PET-MAD-S 1.6 (machine-learned potential) gives Zn substituting for Ga (next to 1 Fe and 10 Ga) in MnFeGa12 (Amm2) (1 in 24) (remark: doubtful: the cells may differ in a second way, such as a distortion that only some of them made, so their differences needn't come from the stated change) a substitution energy of -0.3 eV.
r2SCAN meta-GGA predicts that orthorhombic TiSiGe (Fdd2, no. 43) has a near-Fermi-level density of states (DOS, window half-width ≈ 0.4 eV) of 0.336 states/eV per atom and a ΔH_mix relative to TiSi2 (Fddd) and TiGe2 (Fddd) of 25.59 meV atom⁻¹.
HSE06 hybrid DFT predicts that tetragonal YScZnIn intermetallic (P4_2/mmc, no. 131) has a near-Fermi-level density of states (DOS, window half-width ≈ 0.4 eV) of 0.521 states/eV per atom, a Voigt–Reuss–Hill shear modulus of 37.28 GPa, a VRH Young's modulus of 94.45 GPa, an elastic stiffness constant C11 of 136.1 GPa, an elastic stiffness constant C12 of 10.02 GPa and an elastic stiffness constant C13 of 57.41 GPa.
r2SCAN+rVV10 predicts that the point defect Se_{i}^× in monoclinic PbCd5S3Se3 (Cm, no. 8) (36-atom cell) has a calculated widest band gap in the vicinity of the Fermi level of 1.320 eV and a calculated energy of the lowest unoccupied state relative to the highest occupied state of 1.320 eV.
DFT (PBEsol) predicts that the (001) surface of tetragonal Ra2GeO4 (I4/mmm, no. 139) (13.3 Å film) has an E_surf of 0.2 J/m².
DFT (PBEsol) predicts that orthorhombic Pt5Cu2Ga intermetallic (Pbam, no. 55) has a B0 of 237 GPa.
BEEF-vdW gives Pu4S3OF4 (I-42m) (remark: doubtful: it includes the strain energy of another functional's geometry) a ΔH_mix relative to PuOF (P4/nmm) and PuSF (P4/nmm) of 63.74 meV atom⁻¹.
r2SCAN meta-GGA gives the point defect Cl_{O} (site 3 of 3) in hexagonal Ca3SiO5 (P6_3mc, no. 186) (1 in 20) a total magnetic moment per cell of 1 Bohr magnetons and a highest spin magnetic moment among all atomic sites of 0.073 Bohr magnetons.
N12 predicts that monoclinic strontium chromium niobium oxide (Sr2CrNbO6) (C2/m, no. 12) (remark: not the ground state) has a highest spin magnetic moment among all atomic sites of 2.616 Bohr magnetons.
PET-OMAD-S (machine-learned potential) predicts that the (110) surface of orthorhombic ordered Bi2S1.5Se1.5 (Pmc2_1, no. 26) (7.8 Å film) has an E_surf of 0.4 J/m².
TM gives the point defect Sn_{Si} in hexagonal yttrium gold silicide (YAuSi) (P6_3/mmc, no. 194) (1 in 8) a near-Fermi-level density of states (DOS, window half-width ≈ 0.4 eV) of 0.463 states/eV per atom.
DFT-LDA predicts that the (110) surface of cubic CaLaCuGa intermetallic (F-43m, no. 216) (7.7 Å film) has a WF of 3.4 eV.
HSE06+D3(BJ) predicts that the point defect Cu_{i}^× in trigonal Hf2ZrS3Se3 (P31m, no. 157) (27-atom cell) (remark: doubtful) has a total magnetic moment per cell of 0.000 Bohr magnetons and a highest spin magnetic moment among all atomic sites of 0.000 Bohr magnetons.
optPBE-vdW gives the point defect V_{Ta}^× in orthorhombic lanthanum tantalum nitride (LaTa2N4) (Cmcm, no. 63) (42-atom cell, from the pure elements) (remark: doubtful: it includes the strain energy of another functional's geometry) a ΔEf of 4.7 eV.
r2SCAN+rVV10 gives triclinic Ir2Pt2Cu3 intermetallic (P-1, no. 2) a near-Fermi-level density of states (DOS, window half-width ≈ 0.4 eV) of 0.834 states/eV per atom.
r2SCAN meta-GGA predicts that hexagonal ZrRu35 intermetallic (P-6m2, no. 187) has a near-Fermi-level density of states (DOS, window half-width ≈ 0.4 eV) of 0.809 states/eV per atom.
DFT (PBEsol) predicts that the (10-10) surface of CsKNa2Te2 (P-3m1) (13.9 Å film) has a calculated direct gap Eg,dir of 1.308 eV.
SCAN gives the point defect As_{Al} in B2 CoAl (Pm-3m, no. 221) (25% As) a near-Fermi-level density of states (DOS, window half-width ≈ 0.4 eV) of 0.268 states/eV per atom, a DOS spin polarization near EF of 41.76 %, a total magnetic moment per cell of 2.646 Bohr magnetons and a highest spin magnetic moment among all atomic sites of 0.750 Bohr magnetons.
HSE06 hybrid DFT gives the point defect C_{i}^× in monoclinic titanium aluminum carbide (Ti8AlC4) (C2/m, no. 12) (26-atom cell) a near-Fermi-level density of states (DOS, window half-width ≈ 0.4 eV) of 0.360 states/eV per atom.
r2SCAN meta-GGA predicts that rhombohedral indium gallium aluminum arsenide (In4Ga2AlAs7) (R3m, no. 160) has an a-axis lattice constant of 4.187 angstrom and a c-axis length of 71.98 angstrom.
HSE06 hybrid DFT gives monoclinic Ge2CSn3Si2 (Cm, no. 8) (remark: doubtful: it includes the strain energy of another functional's geometry) a ΔH_mix relative to Ge3Sn3Si2 (Cm) and C3Sn3Si2 (Cm) of 59.94 meV atom⁻¹.
MACE-MPA-0 (machine-learned potential) gives the point defect Se_{S} (next to 2 Cd and 2 Mg) in tetragonal ordered Mg0.25Cd0.75S (P-4m2, no. 115) (1 in 16) a substitution energy of 0.2 eV.
HSEsol gives the (100) surface of monoclinic In3P2As (C2, no. 5) (12.6 Å film) a calculated direct gap Eg,dir of 1.614 eV.
HSE06 hybrid DFT predicts that the (100) surface of tetragonal IrCu intermetallic (P4/nmm, no. 129) (10.8 Å film) (remark: doubtful: it includes the strain energy of another functional's geometry) has an E_surf of 2.6 J/m².
DFT (PBEsol) gives tetragonal titanium chromium germanide (Ti4CrGe3) (I4/mcm, no. 140) a formation energy from the elements of -0.7 eV per atom.
HISS+SOC predicts that the (110) surface of tetragonal lanthanum nickel oxide (La2Ni2O5) (P4_2/m, no. 84) (9.3 Å film) has a calculated bandgap energy of 2.8 eV.
r2SCAN+rVV10 predicts that the point defect H_{i}^× in rhombohedral Ca2Pd3Bi intermetallic (R-3m, no. 166) (24-atom cell, from the pure elements) has a ΔEf of -0.2 eV.
SevenNet-0 (machine-learned potential) gives the point defect Cl_{O} in tetragonal silver zinc aluminum oxide (AgZn2AlO4) (I-42m, no. 121) (1 in 20) a substitution energy of 1.7 eV.
HSE12 predicts that the (100) surface of tetragonal calcium platinum aluminum silicide (CaPt2AlSi) (P4/nmm, no. 129) (4.1 Å film) (remark: doubtful) has a near-Fermi-level density of states (DOS, window half-width ≈ 0.2 eV) of 0.287 states/eV per atom.
HSE06 hybrid DFT gives the point defect P_{O} (site 5 of 7) in monoclinic zinc molybdenum oxide (Zn3Mo2O9) (P2_1/m, no. 11) (1 in 36) an a-axis lattice constant of 7.852 angstrom, a length of lattice vector b of 7.144 angstrom, a c-axis length of 8.514 angstrom, a mean dopant-site bond length (CN = 2) of 2.317 angstrom and a change in average atomic volume of 1.165 %.
HSE06 hybrid DFT gives the (110) surface of cubic PdNiIn2 intermetallic (Fm-3m, no. 225) (6.8 Å film) a near-Fermi-level density of states (DOS, window half-width ≈ 0.2 eV) of 0.445 states/eV per atom.
r2SCAN meta-GGA gives the (001) surface of monoclinic Ba4PdAu intermetallic (C2/c, no. 15) (9.5 Å film) a WF of 2.3 eV.